{"compound": "Ni2CuSn", "space_group": "Fm-3m", "method": "DFT-r2SCAN", "DOS(EF) [per eV per atom]": 0.51}
{"compound": "Mg6CoIn2", "space_group": "P-62m", "method": "DFT-r2SCAN", "DOS(EF) [per eV per atom]": 0.38}
{"compound": "NiPtTaO6", "space_group": "P42nm", "method": "r²SCAN+U", "DOS(EF) [per eV per atom]": 0.30}
{"compound": "V3Rh4Zn", "space_group": "Pmma, orthorhombic", "method": "DFT-r2SCAN", "DOS(EF) [per eV per atom]": 0.52}
{"compound": "Sc2Tl", "space_group": "P6_3/mmc, hexagonal", "method": "DFT-r2SCAN", "DOS(EF) [per eV per atom]": 0.42}
{"compound": "Sr4Tl2N", "space_group": "I4_1/amd, tetragonal", "method": "DFT-r2SCAN", "DOS(EF) [per eV per atom]": 0.45}
{"compound": "La3Ag4Ga4", "space_group": "Immm, orthorhombic", "method": "DFT-r2SCAN", "DOS(EF) [per eV per atom]": 0.69}
{"compound": "HoAl", "space_group": "Pbcm, orthorhombic", "method": "DFT-r2SCAN", "DOS(EF) [per eV per atom]": 0.57}
{"compound": "PtCu2Au5", "space_group": "Pbam, orthorhombic", "method": "DFT-r2SCAN", "DOS(EF) [per eV per atom]": 0.29}
{"compound": "MnPd5Pt6", "space_group": "Immm, orthorhombic", "method": "DFT-r2SCAN", "DOS(EF) [per eV per atom]": 1.44}
{"compound": "BaRhAl2", "space_group": "Cmcm, orthorhombic", "method": "DFT-r2SCAN", "DOS(EF) [per eV per atom]": 0.48}
{"compound": "Cu2Se3", "space_group": "Fdd2, orthorhombic", "method": "DFT-r2SCAN", "DOS(EF) [per eV per atom]": 0.35}
{"compound": "ZnGaSnSb3", "space_group": "Imm2, orthorhombic", "method": "r²SCAN+rVV10", "DOS(EF) [per eV per atom]": 0.003}
{"compound": "NiCu5Zn6", "space_group": "Immm, orthorhombic", "method": "DFT-r2SCAN", "DOS(EF) [per eV per atom]": 0.27}
{"compound": "CaNiGe2", "space_group": "Immm, orthorhombic", "method": "DFT-r2SCAN", "DOS(EF) [per eV per atom]": 0.34}
{"compound": "CaAuAl", "space_group": "P2_1/m, monoclinic", "method": "DFT-r2SCAN", "DOS(EF) [per eV per atom]": 0.48}
{"compound": "Ta2CoAs", "space_group": "P2_1/m, monoclinic", "method": "DFT-r2SCAN", "DOS(EF) [per eV per atom]": 0.45}
{"compound": "RuSn6Bi2", "space_group": "P-62m", "method": "r²SCAN+rVV10", "DOS(EF) [per eV per atom]": 0.48}
{"compound": "Fe2Ni5Ir2", "space_group": "C2/m, monoclinic", "method": "DFT-r2SCAN", "DOS(EF) [per eV per atom]": 0.88}
{"compound": "Ba2Pt6GaSn", "space_group": "C2/m, monoclinic", "method": "DFT-r2SCAN", "DOS(EF) [per eV per atom]": 0.32}
{"compound": "MgCu5Ga7", "space_group": "Imm2", "method": "DFT-r2SCAN", "DOS(EF) [per eV per atom]": 0.25}
{"compound": "Ca2Rh4IrB4", "space_group": "Fmmm, orthorhombic", "method": "DFT-r2SCAN", "DOS(EF) [per eV per atom]": 0.36}
{"compound": "Ca5Mg2Zn2Ga", "space_group": "P4/mbm, tetragonal", "method": "DFT-r2SCAN", "DOS(EF) [per eV per atom]": 0.72}
{"compound": "K3Ce3HgSe8", "space_group": "C2/m, monoclinic", "method": "r²SCAN+rVV10", "DOS(EF) [per eV per atom]": 0.74}
{"compound": "CaMg2In", "space_group": "F-43m, cubic", "method": "DFT-r2SCAN", "DOS(EF) [per eV per atom]": 0.30}
{"compound": "Ba2Au3As", "space_group": "Fmmm, orthorhombic", "method": "DFT-r2SCAN", "DOS(EF) [per eV per atom]": 0.31}
{"compound": "Y6C2O", "space_group": "C2/m, monoclinic", "method": "r²SCAN+rVV10", "DOS(EF) [per eV per atom]": 0.55}
{"compound": "Ca2Pd3Ga2", "space_group": "C2/m, monoclinic", "method": "DFT-r2SCAN", "DOS(EF) [per eV per atom]": 0.41}
{"compound": "Ce2UN4", "space_group": "Pbam, orthorhombic", "method": "DFT-r2SCAN", "DOS(EF) [per eV per atom]": 0.83}
{"compound": "Mg7In12Ga", "space_group": "R-3, rhombohedral", "method": "DFT-r2SCAN", "DOS(EF) [per eV per atom]": 0.42}
{"compound": "Ti4Co3Ir", "space_group": "R-3m, rhombohedral", "method": "DFT-r2SCAN", "DOS(EF) [per eV per atom]": 0.68}
{"compound": "Ga5Al", "space_group": "Cmmm, orthorhombic", "method": "DFT-r2SCAN", "DOS(EF) [per eV per atom]": 0.33}